Computed values

We ran PBEsol on a Br-on-S substitution (BrS) (next to 1 Hf) in orthorhombic Ba<sub>2</sub>HfOS<sub>3</sub> (Immm) (site fraction 1/15) and found that its ΔE<sub>sub</sub> is 0.14 eV.
We ran B3LYP on Sb substituting for Ge in MnGeO3 (C2/c) (1 in 8) (remark: not the ground state; doubtful) and found that its calculated width of the largest electronic gap close to E<sub>F</sub> is 1.771 eV.
We ran rev-vdW-DF2 on Al5In3Se8 (Cm) and found that its calculated E<sub>gap</sub> is 1.12 eV.
When Br substituting for S (site 2 of 4) in MnSb2S4 (P-1) (1 in 16) is calculated with LDA (remark: not the ground state; doubtful: the moment doesn't fit the electron count, so bands are partly filled on this k-mesh), the total spin moment m<sub>s</sub> of the cell is 19.68 Bohr magnetons and the max. atomic spin moment m<sub>s</sub> is 4.137 Bohr magnetons.